crystal	space group	system	theory	remark	result
YSi2	#191	under +3.38% shear between [1-100] and [11-20]	r2SCAN	-	DOS within ~0.2 eV of E_F 0.546 states/eV per atom; average v_F 7.203 10⁵ m/s
InGa3BAs5	#160	P = 6 GPa	PBEsol	-	calculated energy gap 0.0 eV
Hg2SnSiP4	Aem2	-	PET-MAD-S 1.6+D3(BJ) (machine-learned potential)	-	heat of formation 0.0 eV per atom
Sc2IrNi2Pt	#15	-	PBEsol	-	V/N 15 A^3/atom
CoFe7B4	Amm2	at 3 GPa	PBEsol	-	distance from iron to the furthest atom in its first coordination sphere 2.642 Å; volumetric change -1.135 %
Mg2Pb2SnSe5	I4/mmm	at 4 GPa	r2SCAN	-	calculated energy gap 0.2 eV
YHf4Mn5	#123	-	PET-OMat-S (machine-learned potential)	-	V/N 17 A^3/atom
RbNaNiO2	#12	-	PBE+U	-	largest atomic spin magnetic moment 1.600 μB
Y4CuZn	#123	at the lattice parameters of Y4AgZn	PBEsol	-	DOS within ~0.2 eV of E_F 1.355 states/eV per atom
InBN2	#156	-	PBEsol	-	V/N 10 A^3/atom
MgMn2HfO6	#146	-	MACE-MPA-0 (machine-learned potential)	-	VRH shear modulus G 57.33 GPa; modulus of elasticity (Hill average) 152.1 GPa; elastic stiffness c11 251.4 GPa; elastic stiffness c12 117.2 GPa; elastic stiffness c13 94.32 GPa; elastic stiffness c33 212.5 GPa
Co2Pt2Ni3	#160	-	GAM	doubtful: it includes the strain energy of another functional's geometry	heat of formation 0.1 eV per atom
WSSe	#6	-	rev-vdW-DF2	-	V/N 19 A^3/atom
Na2GeBr3Cl2I	#8	-	PBEsol	-	heat of formation -1.1 eV per atom
V2Fe3Ni4	#12	-	PBEsol	doubtful	DOS within ~0.2 eV of E_F 1.036 states/eV per atom; spin polarisation near the Fermi level -28.90 %; largest atomic spin magnetic moment 1.946 μB
GeC	#166	-	r2SCAN	-	V/N 12 A^3/atom
LaAlTiO5	#15	-	B3PW91	-	calculated energy gap 5.5 eV
TiW2CrN4	#156	P3m1 chemical order, 4% hetero-pairs	PET-OMat-S (machine-learned potential)	-	ΔE relative to the P3m1 ordered structure (9% unlike pairs) 24.28 meV/atom
CoPd2	#12	magnetic ordering: ferromagnetic	r²SCAN-L	-	magnetization M 0.9 μB per atom
NbV4Pd5	P4/mmm	-	r2SCAN	-	heat of formation -0.2 eV per atom
WSnS2Se2	#164	-	HSE06	-	DOS within ~0.2 eV of E_F 0.166 states/eV per atom
C5H14ClN3	#14	P = 6 GPa	HSE06+D3	-	calculated minimum direct band gap 5.855 eV
ordered Ta0.5Nb0.5NiSi	#31	P = 4 GPa	r2SCAN	-	distance from silicon to the furthest atom in its first coordination sphere 2.639 Å; volumetric change -1.670 %
LiTaPt2	#123	-	WC	-	DOS within ~0.2 eV of E_F 0.535 states/eV per atom